Calculated properties

According to DFT (r2SCAN), the (100) face of tetragonal HfSc2Ge2 in No. 127 (7.1 Å thick film) has a specific surface energy of 1.94 J m⁻². According to DFT (r2SCAN), trigonal Ag3MgCa2 in No. 164 has a formation energy per atom of -0.24 eV atom⁻¹. According to DFT (r2SCAN), the (100) face of tetragonal PdPtCoV in No. 119 (5.6 Å thick film) (remark: doubtful: it includes the strain energy of another functional's geometry) has a specific surface energy of 2.45 J m⁻². According to DFT (r2SCAN), the (001) surface of IrPTe in P21/c (6.0 Å film) has a specific surface energy of 0.98 J m⁻².